Computed values

Formula	System	Functional	Remark	Result
N3≡Al• dangling bond near the Si3N4/polar Al0.25Ga0.75N interfaces	0.7 Å into the Al0.25Ga0.75N from interface 1, the metal face, (0001), of Al0.25Ga0.75N against Si3N4, total charge 0, reaction: Al-H + H′2 → Al-H′ + HH′	r2SCAN+rVV10	one path at one site in one model; not checked against measurements	relative energy of the initial configuration (zero: neutral passivated defect alone + gaseous H2) 0.67 eV; final-state energy relative to the isolated neutral passivated site and gas-phase H2 0.67 eV
•C≡Si_3 centre near the polar-face 4H-SiC/SiO2 interface	0.8 Å into the 4H-SiC from interface 2, the C face, (000-1), of 4H-SiC against SiO2, total charge 0, reaction: C-H + H′2 → C-H′ + HH′	r2SCAN+rVV10	one path at one site in one model; the same calculation in HSE06 missed its lab check	relative energy of the initial configuration (zero: neutral passivated defect alone + gaseous H2) -0.08 eV; relative energy of the transition structure (zero: neutral passivated defect alone + gaseous H2) 3.28 eV; final-state energy relative to the isolated neutral passivated site and gas-phase H2 -0.02 eV